* KSc6Zr2N9 (space group P63/mmc): DFT-r2SCAN cell volume per atom 12.3 Å³ per atom
* NiCuP6 (space group Pn-3), (100) surface, no spin: DFT-r2SCAN γ_surf 0.88 J m⁻²
* CsLuSi4Te10 (space group No. 82): DFT-HSE06 calculated band gap 2.40 eV
* (2 1 -1) LaY7O12 surface (space group No. 15): DFT-r2SCAN γ_surf 1.00 J m⁻²
* (1 0 0) Ca2NiSi3 surface (space group No. 20), non-spin-polarized: DFT-r2SCAN electron work function 3.76 eV
* MgRu(SO4)2 (space group C2/m): HSEsol magnetization M 0.00 μB/atom
* BaAl2Si3S10 (space group P4/mcc): DFT-HSE06 calculated band gap 3.97 eV
* Mn2InN (space group No. 194), compare: mixture: RPBE against the same mixture relaxed again energy above the competing-phase mixture (RPBE) 58 meV per atom
* Hf6Sn3C4 (space group No. 187): DFT-PBEsol shear modulus G 97 GPa, Young's modulus E 239 GPa
* (10-17) LuHfN2 surface (space group No. 166): DFT-r2SCAN electron work function 2.79 eV
* Ca2Cd2As2S (space group No. 166): r2SCAN+rVV10 shear modulus G 36 GPa, Young's modulus E 89 GPa
* (1 1 0) Li3Ti5Ir3Pt2Sn5 surface (space group No. 119): r2SCAN+rVV10 γ_surf 2.19 J m⁻²